Calculated properties

Q: What does PET-OMat-S (machine-learned potential) give for LaAuZn2Al (space group No. 44)?
A: The V/N is 20.6 Å^3/atom.

Task: estimate the PBEsol result for RhNiAl2 (space group Cm).
Answer: room-temperature resistivity 12.6 micro-ohm cm

Task: estimate the MACE-MPA-0 (machine-learned potential) result for Ta2NbWC2 (space group No. 156).
Answer: GH 91.68 GPa, Young's modulus (Voigt–Reuss–Hill average) 244.8 GPa, elastic modulus C11 411.2 GPa, elastic modulus C12 155.0 GPa, elastic modulus C13 162.2 GPa and elastic modulus C33 445.6 GPa

Q: What does PET-MAD-S 1.6 (machine-learned potential) give for Mg2HgSn (space group No. 225)?
A: The formation energy from the elements is -0.15 eV per atom.

Task: estimate the LDA result for LaBiAl2O6 (space group No. 44) (+3% uniaxial strain along [100], other dimensions held).
Answer: strain energy 10.07 meV atom⁻¹ and uniaxial stress (+ tensile, − compressive) 9.223 GPa

Q: What does PET-OMAD-S (machine-learned potential) give for PdTe3Se2 (space group No. 10)?
A: The Debye temperature ΘD from the average sound velocity is 187.9 K.

Q: What does PBEsol give for NiPtAu2 (space group No. 10)?
A: The magnetic moment per atom is 0.10 μB per atom.

Q: What does r2SCAN+D3(BJ) give for MgGa2SnAs4 (space group No. 121)?
A: The calculated VBM–CBM gap is 0.85 eV.

Q: What does r2SCAN+D3(BJ) give for ordered Al0.25Ga0.75OF (space group No. 156)?
A: The bulk modulus K is 174 GPa.

Q: What does r2SCAN+D3(BJ)-ATM give for Ge2SiC (space group Pmm2) (+3% biaxial strain in the (001) plane) (remark: doubtful: the k-mesh, or the interpolation on it, may be too coarse)?
A: The V/N is 16.3 Å^3/atom.

Q: What does r²SCAN give for Sb2Te5 (space group No. 43)?
A: The calculated smallest direct gap is 1.138 eV.

Q: What does r²SCAN give for SrZr2Pt2 (space group No. 139)?
A: The room-temperature resistivity is 21.5 micro-ohm cm.